compound	case	functional	remark	k∥-conserving fraction of electron reflection	electron interband reflection coefficient
CsCl-type NiAl(110) with a flat, clean surface	93 Å² surface cell	r2SCAN meta-GGA	not checked against measurements	1	0.05
Cl adatom on bcc Mo(211), one per surface cell	lateral cell area of 146 Å²	r2SCAN meta-GGA	not checked against measurements	0.85	0.21
MnP-type PtSi(010) with one adsorbed F atom per cell	134 Å² surface cell	r2SCAN meta-GGA	not checked against measurements	0.72	0.26
fcc Cu(100) with an ordered adlayer of one O atom per two primitive surface cells	c(2×2) pattern, 13 Å² surface cell	r2SCAN meta-GGA	not checked against measurements; the layer's order was imposed	0.93	0.00
fcc Cu(111) under a graphene monolayer	89 Å² surface cell	r2SCAN meta-GGA	not checked against measurements; the layer has no moiré or disorder to scatter from	1	0.00
Al-terminated θ-CuAl2(001) roughened by 0.5 monolayer of its own atoms on random lattice sites	mean of 2 realizations, slab cross-section 144 Å²	r2SCAN meta-GGA	not checked against measurements	0.52	0.40